Simulation summary

At the DFT-r2SCAN level, GaCa3N3 (Imm2) shows a static dielectric constant ε0 of 12.

At the r²SCAN with spin-orbit coupling level, AcN (Fm-3m) shows an Eg (r2SCAN+SOC) of 0.00 eV and a topological Eg (r2SCAN) of 0.00 eV.

At the DFT-r2SCAN level, wollastonite (CaSiO3) (P-1) shows a ΔHf of -3.3 eV per atom. Experiment gives CaSiO3 (P-1) a formation enthalpy of -1631 kJ/mol, or -3.3808 eV/atom (wollastonite, 298.15 K).

According to DFT-r2SCAN, Cu3Nd4As8 (P-42m) has a crystallographic density Dx of 7.20 g/cc, a formation energy ΔEcp relative to the most competing phases of 44 meV per atom and a density of states at the Fermi energy of 0.38 per eV per atom.

According to DFT-r2SCAN, Cr2SeS (C222) has an atomic volume of 21 Å³ per atom.

At the r²SCAN, of the electrons alone, at long wavelengths level, CaS2C2N2 (C2/c) shows a birefringence δ of 0.344 and a refractive index of 1.897.

According to rev-vdW-DF2, BaNa2H3I (I4mm) has an atomic volume of 22 Å³ per atom.

At the r²SCAN+D4 level, PtTa2Se6 (C2/m) shows a ΔHf of -0.8 eV per atom.

According to DFT-r2SCAN, goethite (FeO2H) (Pnma) has a crystallographic density Dx of 4.26 g/cc, a formation energy ΔEcp relative to the most competing phases of 2 meV per atom and an E_coh of 4.62 eV per atom. In the lab, FeO2H (Pnma) shows a density of 4.26 g/cm³ (goethite, printed as specific gravity).

According to DFT-r2SCAN, SnTi4N3 (P63/mmc) has a ΔHf of -1.5 eV per atom.

At the DFT-r2SCAN level, TaH2 (P63mc) shows a net magnetic moment μ of 0.0 μB per atom.

At the r²SCAN+rVV10 level, Tl2I2O3 (C2/m) shows a net magnetic moment μ of 0.0 μB per atom.

According to DFT-HSE06, InAuO2 (R-3m) has a computed direct band gap of 2.43 eV.

According to GW (G0W0@r²SCAN), TlOCl (R-3m) (start: r²SCAN) has a computed band gap Eg of 1.9 eV.

According to strained cells' stresses (r²SCAN+rVV10), AgBaTeBr (P4/nmm) (temperature: 300, bands: hse06, carriers: electrons, doping: 19) has a P-wave modulus M as provided to AMSET of 56 GPa.

At the isotropic Eliashberg theory in r²SCAN level, BeCuLi4Si2 (P-6m2) shows a superconducting transition temperature from isotropic Eliashberg theory of 0.0 K.

At the DFT-r2SCAN level, Al2PdSr (Cmcm) shows a crystallographic density Dx of 4.57 g/cc, a formation energy ΔEcp relative to the most competing phases of -36 meV per atom, an E_coh of 3.93 eV per atom and a density of states at the Fermi energy of 0.42 per eV per atom.

According to DFT-r2SCAN, Bi4ScTh2Na (R-3m) has an atomic volume of 33 Å³ per atom.

According to r²SCAN+rVV10, ZnCdBa4As4 (I222) has an electron DOS mass of 0.66 mₑ, an effective electron mass mn* in the direction of lowest mass of 0.47 mₑ, a heaviest principal electron mass of 1.51 mₑ, a vertical energy gap from the conduction band edge to the next band up of 0.12 eV, a hole DOS mass of 2.45 mₑ and a mh* along the lightest direction of 0.39 mₑ.

At the DFT-r2SCAN level, CrPSe3 (C2/m) shows a net magnetic moment μ of 0.0 μB per atom.

According to DFT-PBE, YAuSi (P63mc) has a computed band gap Eg of 0.0 eV.

According to DFT-HSE06, H2Si2O (Pmmn) has a computed band gap Eg of 1.4 eV. In experiments on H2Si2O (as-prepared planar siloxene), the optical gap is 2.6 eV (approximate, as prepared, absorption taken as 1 minus reflection, diffuse reflectance).

According to DFT-r2SCAN, Lu2C3N6 (R-3c) has a crystallographic density Dx of 4.63 g/cc, a formation energy ΔEcp relative to the most competing phases of -161 meV per atom and an E_coh of 6.37 eV per atom.

According to r²SCAN+U, MoLi3O4 (Pc) has an atomic volume of 9 Å³ per atom.